DFT (r2SCAN) run on monoclinic Mo₃Cu₄Al₄ in #8, neutral copper vacancy (site 1 of 4), 33-atom cell, μi = μi(pure element) finished: formation enthalpy = 1.51 eV